DFT results

We ran DFT (LDA) on Li2Au3 (space group P4/m) and found that its enthalpy of formation is -0.48 eV atom⁻¹.
When cubic MnNi6Ir (space group Fm-3m) is calculated with DFT (r2SCAN), the enthalpy of formation is -0.11 eV atom⁻¹.
When monoclinic FeCo4Pt4 (space group C2/m) is calculated with DFT (r2SCAN), the enthalpy of formation is -0.12 eV atom⁻¹.
We ran r²SCAN+rVV10 on HgBe2Te3 (space group I-4m2) and found that its enthalpy of formation is -0.31 eV atom⁻¹.
We ran DFT (r2SCAN) on cubic Ta3RhGe2C (space group Fd-3m) and found that its enthalpy of formation is -0.56 eV atom⁻¹.
We ran DFT (r2SCAN) on hexagonal Ti2TaN3 (space group P6_3/mmc) (non-spin-polarized) and found that its enthalpy of formation is -1.73 eV atom⁻¹.
When CsRbBa2Hf2Ta2O12 (space group Pmma) is calculated with DFT (r2SCAN), the enthalpy of formation is -3.22 eV atom⁻¹.
We ran HSE06+D3 on tetragonal LiCu2SbS4 (space group I-4) and found that its enthalpy of formation is -0.52 eV atom⁻¹.